First-principles data

Formula; Case; Functional; Remark; Quadrupole coupling C_Q of ¹¹⁵In [MHz]; Field-gradient asymmetry η
amorphous ternary oxide containing indium and zinc in a mole ratio of 2 to 1; In atom (bonded to 4 O at 2.03 to 2.10 Å), defect-free, melt-quenched sample 6; r2SCAN meta-GGA; "such values missed their lab check, which had only other elements; a learned potential made the glass"; 156; 0.84